DFT results

NiCuZn6 in I4/mmm was studied in r2SCAN, where its formation enthalpy equals -0.09 eV/atom.
monoclinic Er2WO6 in P2/c was studied in r2SCAN, where its formation enthalpy equals -3.37 eV/atom.
Within r2SCAN, tetragonal Ce2Re3Si5 in P4/mnc is found to have a formation enthalpy of -0.62 eV/atom.
Within r2SCAN+rVV10, monoclinic Ca5GeSe6 in C2/m is found to have a formation enthalpy of -1.95 eV/atom.